## trigonal Mg₃As₂
r2SCAN+rVV10 results
mass density: 3.52 g/cm³
energy of cohesion: 3.07 eV atom⁻¹
experimental value: Mg3As2 (cubic, Ia-3): density = 3.148 g/cm³ (298 K)

## GaHf2O4 (P21/m)
r2SCAN results
mass density: 9.09 g/cm³
energy of cohesion: 7.04 eV atom⁻¹
total density of states (TDOS) at EF: 0.045 per eV per atom

## GeSe₃S (P1)
r2SCAN+rVV10 results
mass density: 4.17 g/cm³
signed distance to the hull of all other phases (positive above): 58 meV atom⁻¹
energy of cohesion: 3.20 eV atom⁻¹

## LiMg₈Zn₄Ta₇N₂₀ (P1)
r2SCAN results
mass density: 6.43 g/cm³
signed distance to the hull of all other phases (positive above): 72 meV atom⁻¹
energy of cohesion: 5.37 eV atom⁻¹